Computed values

Task: estimate the r2SCAN on HSE06 geometries result for Al on Si's site next to Al on Si's site in 4H-SiC [P63mc] (4H polytype, charge 0, spin 1, on the quasi-cubic site of Si and the quasi-cubic site of Si, about Cs symmetry, nucleus: Si with 4 C at 1.83 to 1.90 Å, 1.83 Å from the atom with the most spin) (remark: the ground state is unsure; probably depends on the cell's size).
Answer: Voronoi spin population of the atom 0.000 electrons

Q: What does DD-PBE0 on HSE06 geometries give for Sn replacing Hf adjacent to S replacing O (Sn_Hf–S_O) in monoclinic hafnium oxide (charge -1, spin 1/2, on the O site with 3 Hf at a mean 2.08 Å, about C1 symmetry, nucleus: Hf with 7 O at 2.06 to 2.20 Å, 3.88 Å from the atom with the most spin) (remark: this charge is never the stable one)?
A: The Voronoi spin population of the atom is 0.009 electrons.